Computed values

Compound & Theory & Remark & Formation energy relative to BH$_{3}$(g) and H$_{2}$(g) [eV] \\
\hline
BBB_ads on ruthenium (0001) & rev-vdW-DF2 & this method missed its lab check & -4.02 \\